* GaF3 (R-3c): HSE06 computed largest gap near EF 7.107 eV, computed energy of the lowest unoccupied state relative to the highest occupied state 7.107 eV; vs measured: band gap = 9.8 eV
* Tl3SbTe3 (R3m), Zn substituting for Tl, 16.7% Zn: r2SCAN computed largest gap near EF 0.480 eV, computed energy of the lowest unoccupied state relative to the highest occupied state 0.000 eV